Computed values

## Fe3Co2Ni5 (P3m1), Cu substituting for Ni (site 5 of 5), 5% Cu
LDA results
D(E) averaged from about 0.4 eV below to about 0.4 eV above EF: 1.474 states/eV per atom
spin polarisation near the Fermi level: -17.50 %
total magnetic moment per cell: 46.21 μ_B
maximum spin magnetic moment on a single atom: 2.152 μ_B

## Mn2Fe3Co4Ni3 (Cm), neutral Co vacancy (next to 5 Co, 4 Mn and 3 Ni), 36-atom cell, from the pure elements
SOGGA results
remark: doubtful: it includes the strain energy of another functional's geometry
energy of formation: 2.5 eV

## Y2Pt3PdGa2 (P3m1, No. 156), neutral Ga interstitial, cell size N_atoms = 32
OFR2 results
D(E) averaged from about 0.4 eV below to about 0.4 eV above EF: 0.452 states/eV per atom

## YScN2 (R-3m, No. 166), neutral Y-site vacancy, cell size N_atoms = 28
WC results
remark: doubtful: the moment doesn't fit the electron count, so bands are partly filled on this k-mesh
total magnetic moment per cell: 1.454 μ_B
maximum spin magnetic moment on a single atom: 0.187 μ_B